DFT results

Q: What does ωB97M-V//r2SCAN+rVV10 give for the reaction H* + H* → H2(g) (recombinative desorption) at two bonded surface atoms (Ga-H and P-H) on otherwise bare GaAs(110) (1.35 nm² cell) (remark: r2SCAN+rVV10 missed its lab check on barriers; a higher saddle may lie on the way)?
A: The activation energy barrier (E_a) is 1.96 eV and the reverse activation barrier measured from the adsorbed final state is 1.52 eV.

Q: What does ωB97M-V/SMD//B3LYP-D4 give for Si-F bond breaking on halogen-etched silicon with H2O as the attacking species (Si(SiH3)3-F cluster, aq.) (no further explicit waters, etchant at 1 mol/L, direct path with no adduct) (remark: this method missed its lab check)?
A: The gas-phase electronic energy term in the Gibbs free energy barrier ΔG‡ at 25 °C is 118.2 kJ mol⁻¹, the implicit solvation term in ΔG‡ (25 °C) is -26.5 kJ mol⁻¹, the zero-point component ΔE_ZPE of the Gibbs activation energy at 25 °C is 8.5 kJ mol⁻¹, the thermal enthalpy correction to ΔG‡ (excluding ZPE) at 25 °C is -3.7 kJ mol⁻¹ and the entropy correction (-TΔS) to the Gibbs activation energy at 25 °C is 30.3 kJ mol⁻¹.

Q: What does rev-vdW-DF2 give for the reaction (CH3)3CNH2* → (CH3)3CNH* + H* on Mo(110) precovered with 2.7 CH2CHCH2 per nm² (1.12 nm² cell) (remark: this method missed its lab check on clean surfaces' barriers; the barrier may be too high, as the path starts above the reactants' lowest state)?
A: The activation energy from the adsorbed reactant is 0.86 eV and the difference in gas-referenced transition-state energy between the covered and clean surfaces (covered − clean) is 0.64 eV.

Q: What does HSE06 on r2SCAN geometries give for the F-43m phase of AlAs with Mg-for-Al substitution at 6.25% of the Al positions (doping level 1.4×10²¹ cm⁻³) (periodic array of neutral dopants, at the undoped r2SCAN lattice, no spin-orbit coupling) (remark: this method missed its lab check)?
A: The calculated doping-induced band gap change between the host-like band edges is -0.042 eV.

Task: estimate the RPBE//rev-vdW-DF2 result for the reaction HCOOH* → HCOO* + H* on Ru(0001) precovered with 1.3 cod per nm² (1.59 nm² cell, cod: 1,5-cyclooctadiene).
Answer: activation energy from the adsorbed reactant 0.24 eV and E_TS − E(separately adsorbed products) 1.24 eV

Task: estimate the DD-r2SCAN result for the H-Al pair (H_i–Al_Si) in zircon-type ZrSiO4 (in its lowest form at each charge) (remark: the supercell may bias an open shell's anisotropy; not checked against measurements).
Answer: slope of defect formation energy vs. (001) biaxial tensile strain, charge state +1, Fermi level at VBM -84 meV/%, strain derivative of the defect formation energy for uniaxial stress along [100] (tensile strain positive), charge state +1, E_F at the VBM, minimum over defect orientations -46 meV/% and maximum strain derivative of the defect formation energy over orientations, uniaxial tension along [100], charge state +1, Fermi level at the VBM -34 meV/%

Task: estimate the harmonic transition-state theory on optB88-vdW//rev-vdW-DF2 result for the reaction Pt(CH3)2(CO)2* → Pt(CH2)(CH3)(CO)2* + H* on Si-terminated PtSi(011) (axes b < a < c) precovered with 3.8 CH3 per nm² (1.58 nm² cell) (remark: the same calculation in rev-vdW-DF2 missed its lab check on clean surfaces' barriers; may be too fast, as any rise to the separated fragments isn't counted).
Answer: log10 k_fwd (s⁻¹) at 200 °C -1.4, log10 k_fwd (s⁻¹) at 300 °C 1.1, log10 k_fwd (s⁻¹) at 400 °C 2.8 and log₁₀ of the reaction probability per gas-surface collision at 300 °C, without blocking by the layer -5.5

Task: estimate the optB88-vdW//rev-vdW-DF2 result for the reaction Ru(C6H6)(chd)* → Ru(cyclo[CH2CHCHCHCHCH])(C6H6)* + H* on Al-terminated RuAl(100) precovered with 6.2 CH3 per nm² (1.61 nm² cell, chd: 1,3-cyclohexadiene) (remark: the same calculation in rev-vdW-DF2 missed its lab check on clean surfaces' barriers).
Answer: activation energy from the adsorbed reactant 0.84 eV and difference in gas-referenced transition-state energy between the covered and clean surfaces (covered − clean) -0.20 eV

Q: What does r2SCAN meta-GGA give for a Zn atom (bonded to 4 O; 2.63 Å from the defect) at an O vacancy holding two H (charge 0; as two H on metals; the missing O was bonded to 1 Ga and 3 Zn; nearest metals Zn at 1.7 Å, Zn at 2.0 Å, Ga at 2.3 Å, Zn at 2.9 Å and Ga at 3.2 Å) in a-In–Ga–Zn–O with cation ratio In:Ga:Zn = 1:3:2 (remark: not checked against measurements; a learned potential made the glass; with the core hole its sign may differ)?
A: The initial-state zinc 1s core-electron binding energy minus its mean value in the film without defects is 0.32 eV and the initial-state contribution to the Zn 1s binding energy shift, referenced to the same atom with no defect present is 0.40 eV.

Q: What does r2SCAN meta-GGA give for substitutional Cl at the O site in a-InGaZnO with In:Ga:Zn = 2:1:2 (at an O site originally bonded to Ga at 1.94 Å, Zn at 1.98 Å, Zn at 1.99 Å, In at 2.22 Å) (remark: a learned potential made the glass; not checked against measurements; one site in one model)?
A: The Fermi level, counted upwards from the conduction band minimum, at which the ion takes two electrons and parts into a neutral O vacancy and a distant ion (charge +1) is 1.03 eV.

Task: estimate the r2SCAN meta-GGA result for the O-B pair (O_i–B_Ge) in diamond-cubic Ge (at the measured lattice, charge -1, C1 but nearly Cs symmetry, local vibrational mode: the 3rd highest of 5, mainly a stretch of Ge-B).
Answer: fraction of the mode's kinetic energy localized on the defect's B atom 0.92, kinetic energy distribution (KED) fraction for one germanium atom 2.15 Å from the defect's boron 0.05, fraction of the mode's kinetic energy localized on the defect's O atom 0.02 and angle of the mode eigenvector to a ⟨111⟩ axis at the defect's boron atom 2 °

Q: What does ωB97M-V//ωB97X-D3(BJ) give for the product complex of the gas-phase ligand exchange Rh(Me-amd)(CO)2 + Si2H6 → RhH(CO)2 + CH3NC(CH3)N(CH3)SiH2SiH3 (singlet; Me-amd: N,N'-dimethylacetamidinate) (remark: not checked against measurements)?
A: The relative enthalpy ΔH at 298 K (isolated reactants taken as zero) is -47.9 kJ mol⁻¹.

Task: estimate the r2SCAN meta-GGA result for a Zn atom (with a share of the trapped electrons; neighbours O at 1.95, 2.04 and 2.34 Å; nearest metal Ga at 2.41 Å; 2.73 Å from the defect) at interstitial H (charge -1; as a hydroxyl; nearest metals Zn at 2.2 Å, Ga at 2.5 Å, Zn at 2.5 Å, Zn at 2.7 Å and Ga at 3.0 Å) in amorphous Ga-Zn-O with Ga:Zn = 1:1 (remark: such values missed their lab check; a learned potential made the glass; metals trap two of the electrons; the sign means little, as η is near 1).
Answer: nuclear quadrupole coupling constant C_Q of ⁶⁷Zn 26.8 MHz and electric field gradient asymmetry parameter 0.91

Q: What does r2SCAN+rVV10 give for the reaction Y-O + HCl → Y-Cl + H-O of one molecule with one Y-O bond in amorphous Y2O3 (at one 2.16 Å bond picked as typical, with the attacked Y bonded to 5 O, and the leaving O to 4 Y at angles of 103°, 116° and 137° to the bond, in the product) (remark: a learned potential made the glass; other bonds change too; the molecule falls apart with no barrier; the attacked bond doesn't fully break)?
A: The QTAIM charge of the attacked Y center is 2.14 e, the Bader effective charge of the departing O atom is -1.38 e, the partial charge (Bader) on the molecule's Cl is -0.79 e and the Bader charge on the transferred H atom is 0.56 e.

Q: What does TASK on r2SCAN+rVV10 geometries give for a shorted capacitor of polar (Pca21) Hf0.5Zr0.5O2 (001) on Ti-ended TiN(111) and under Ta-ended TaN(111) (8 cation planes thick, ordered alloy, rock-salt TiN and rock-salt TaN strained to fit the film, abrupt single-domain model, polarization counted from cubic fluorite) (remark: not checked against measurements; an electrode reconstructed)?
A: The Δ[(φ_n,top + φ_n,bottom)/2] between polarization states (up − down) is 0.85 eV.

Q: What does LAK on r2SCAN geometries give for MgZnO2 (Pmc21) with 12.5% of the Zn sites occupied by In (2.6×10²¹ cm⁻³) (ordered alloy, periodic array of neutral dopants, at the undoped r2SCAN lattice, no spin-orbit coupling) (remark: not checked against measurements)?
A: The rigid-band E_F − E_CBM of the pure host at equal electron concentration is 1.553 eV and the N(E_F) of the undoped host with rigid bands filled to the same electron concentration is 3.4e+21 per eV per cm³.

Q: What does ωB97M-V/SMD//B3LYP-D4 give for the aqueous cleavage of the Ge-O bond of GeF3-OSi(OH)3 (a cluster model of a silicate of Ge) by acid hydrolysis with H3O⁺ (3 further explicit waters, etchant at 1 mol/L, associative path) (remark: this method missed its lab check; in ωB97M-V/SMD it lies below a neighboring minimum, so is no barrier from that side)?
A: The G(TS3, H transfer) − G(isolated reactants) at 25 °C is -9.4 kJ mol⁻¹.

Q: What does RPBE//rev-vdW-DF2 give for the reaction SiH2I2* → SiH2I* + I* on Si-terminated Mo3Si(110) precovered with 3.7 N(CH3)2 per nm² (1.35 nm² cell) (remark: the layer rearranges into a higher form than its reference, and a lower one may exist; the search may have missed a lower arrangement of the layer; the reactant is unbound in this method, so this means little)?
A: The activation energy from the adsorbed reactant is 0.13 eV.

Task: estimate the HSE06 hybrid DFT result for F on O's site next to Ga on Al's site in alpha-Al2O3 [R-3c] (charge 0, spin 1/2, about C1 symmetry, nucleus: Ga with 5 O at 1.93 to 2.25 Å, part of the defect and with the most spin) (remark: this charge is never the stable one; the isotropic part lacks core polarization).
Answer: ⁶⁹Ga A-tensor eigenvalue of least magnitude 7415 MHz, ⁶⁹Ga A-tensor eigenvalue of intermediate magnitude 7417 MHz and ⁶⁹Ga principal hyperfine coupling constant (largest in magnitude) 7579 MHz

Q: What does r2SCAN meta-GGA give for a Zn atom (bonded to 4 O; 3.60 Å from the defect) at an O vacancy holding one H (charge -1; as H on metal; the missing O was bonded to 3 In and 1 Zn; nearest metals In at 2.0 Å, Zn at 2.4 Å, In at 2.4 Å, In at 2.5 Å and Zn at 2.9 Å) in a-In–Ga–Zn–O with cation ratio In:Ga:Zn = 2:1:3 (remark: not checked against measurements; a learned potential made the glass; metals trap two of the electrons, and in HSE06 such forms are almost never as stable as charge +1; includes a lasting rearrangement of the glass; without the cell's charged background, about 0.2 eV higher per unit of positive charge; with the core hole its sign may differ)?
A: The initial-state zinc 1s core-electron binding energy minus its mean value in the film without defects is 0.11 eV and the initial-state contribution to the Zn 1s binding energy shift, referenced to the same atom with no defect present is 0.20 eV.

Q: What does r2SCAN with HSE06 band edges give for interstitial W in zinc-blende ZnS [F-43m] (remark: a lower state may be missing)?
A: The max. stable charge state q is 3 e and the lowest stable defect charge state is -1 e.

Q: What does DFT-LDA give for La+Mo co-substituted HfO2 with the tetragonal P42/nmc structure (cation-site fractions: 12.5% La, 6.25% Mo) (stress-free, one quasi-random Hf26La4Mo2O64 cell) (remark: the same calculation in r2SCAN+rVV10 missed its lab check; the tetragonal cell is distorted, and is tetragonal only on average)?
A: The direction-averaged clamped-strain static permittivity is 35.1, the lowest eigenvalue of the clamped static dielectric tensor is 24.6, the intermediate principal static dielectric constant at constant strain is 33.7 and the ε_max^S (static, largest principal value) is 47.0.

Q: What does r2SCAN meta-GGA give for perfect-lattice fcc Cu (pulled normal to (771) at 0 K with the lateral lattice held and no shear, in its smallest cell, which allows no slip) (remark: not checked against measurements)?
A: The highest normal stress reached in ideal tensile deformation is 21.9 GPa.

Task: estimate the r2SCAN+rVV10 result for the band of the symmetric C-H stretch of CH3 bonded to C (the higher in wavenumber of 2 such; one mode per cell) at the reacting site after the step ZnEt2 → ZnEt* + Et* on adsorbate-free Rh(111) (1.0 nm² cell) (remark: such values missed their lab check in r2SCAN+rVV10; the product may have lower forms).
Answer: harmonic frequency 2978 cm^-1, anharmonic wavenumber ν̃_anh (Morse approximation) 2844 cm^-1 and ν̃_harm with H replaced by ²H 2140 cm^-1

Q: What does DD-PBE0 on r2SCAN+rVV10 geometries give for perovskite BaZrO3 with 1 substitutional Ca_Zr and 1 V_O in 8 formula units (lowest arrangement found, stress-free, space group Pm) (remark: not checked against measurements)?
A: The calculated band gap E_g is 4.5 eV.

Task: estimate the r2SCAN+rVV10 result for one S atom on free-standing pristine monolayer 1H-WSe2 (at the transition state for passing through) (remark: bonds of the sheet break open; the guest pulls one of the sheet's atoms from its place; within the noise).
Answer: harmonic frequency of the adsorbate's 3rd highest mode (substrate held fixed) 38 cm^-1

Task: estimate the LAK on r2SCAN+rVV10 geometries result for HfS2 (P-3m1) with Nb replacing 2.08% of the Hf atoms, i.e. 3.1×10²⁰ Nb atoms per cm³ (bulk layered crystal, periodic array of neutral dopants, at the undoped r2SCAN+rVV10 lattice, site symmetry 2/m, no spin-orbit coupling) (remark: not checked against measurements; another form is close in energy, and other methods may prefer it).
Answer: CB velocity ratio (doped/undoped, corrected for zone folding, at the E_F expected for 1 e⁻ per dopant) 0.98, spectral weight of the unfolded conduction band at the level corresponding to one electron per dopant 91 %, contribution of niobium orbitals to the conduction band at the hypothetical Fermi surface for one electron per dopant 2.8 % and projected weight of the undoped conduction band on the atom to be replaced, at the level one electron per dopant would reach 1.7 %

Q: What does rev-vdW-DF2 on r2SCAN+rVV10 geometries give for the reaction Ge-S + H2S → Ge-SH + H-S of one molecule with one Ge-S bond in amorphous GeS2 (at one 2.15 Å bond picked for a low transition state, with the attacked Ge bonded to 3 S, and the leaving S to 2 Ge at an angle of 105° to the bond) (remark: not checked against measurements; a learned potential made the glass)?
A: The E(pre-reaction complex) − E(empty glass) − E(free molecule) is -1.02 eV.

Task: estimate the HSE06 hybrid DFT result for interstitial Ru (Ru_i) in hexagonal GaN (charge +1, spin 1/2, about Cs symmetry, nucleus: N with 4 Ga at 1.92 to 2.03 Å and 1 Ru at 2.50 Å, 2.5 Å from the atom with the most spin) (remark: this charge is never the stable one; the sign means little, as η is near 1).
Answer: ¹⁴N quadrupole coupling constant e²qQ/h -0.35 MHz and asymmetry parameter η 0.98

Task: estimate the B3LYP-D4/C-PCM result for the first intermediate in the aqueous cleavage of the Si-N bond of SiF3-N(SiH3)2 (a cluster model of silicon nitride) by OH⁻ (6 further explicit waters, etchant at 1 mol/L, associative path; at this point: adduct).
Answer: Si-N bond distance (bond to the leaving group) 1.746 angstrom, d(Si–O) of the new bond 1.663 angstrom and angle between the newly formed bond and the leaving-group bond 124 °

Q: What does ωB97X-D3(BJ) give for gaseous SbCl2(OSiMe3)⁻ (doublet, anion of: dichloro(trimethylsiloxo)antimony)?
A: The net Hirshfeld charge on the Sb atom is 0.28 e, the Hirshfeld charge on each Cl atom is -0.44 e, the trimethylsiloxo ligand Hirshfeld charge is -0.40 e, the net Hirshfeld spin population at the Sb site is 0.80, the Hirshfeld atomic spin population of each Cl is 0.06 and the Hirshfeld (stockholder) spin population on the Me3SiO ligand is 0.09.

Q: What does harmonic transition-state theory on rev-vdW-DF2 give for CoH(PF3)* → CoH* + PF3* on Co/Si-terminated CoSi2(110) (remark: this method missed its lab check on barriers)?
A: The log10 k_fwd (s⁻¹) at 200 °C is 8.7, the log10 k_fwd (s⁻¹) at 300 °C is 9.4, the log10 k_fwd (s⁻¹) at 400 °C is 9.9 and the log10 of the reverse rate constant in s⁻¹ at 300 °C, per site at unit coverages is 2.9.